Simulation summary

Formula & Space group & Functional & Spectral reflectance R(λ) at 450 nm [%] & Spectral reflectance R(λ) at 550 nm [%] & Spectral reflectance R(λ) at 633 nm [%] & Spectral reflectance R(λ) at 650 nm [%] \\
\hline
ScZrPd & P4mm, No. 99 & r2SCAN meta-GGA & 47 & 59 & 61 & 62 \\
LaCu2Zn4 & I4/mmm, No. 139 & r2SCAN meta-GGA & 66 & 59 & 60 & 61 \\
Zr2Pd2P3 & C2/m, No. 12 & r2SCAN meta-GGA & 45 & 49 & 50 & 51 \\
Sr4Rh9Ga5 & R-3m, No. 166 & r2SCAN meta-GGA & 55 & 60 & 58 & 58 \\
CaCrIn5 & P4/mmm, No. 123 & r2SCAN meta-GGA & 68 & 68 & 68 & 68 \\
Zn2PbAs2 & P-3m1 & r2SCAN meta-GGA & 65 & 56 & 56 & 56 \\
ScCu4In & F-43m & r2SCAN meta-GGA & 58 & 68 & 76 & 76 \\
LaAu2Zn & Cmcm, No. 63 & r2SCAN meta-GGA & 51 & 62 & 64 & 65 \\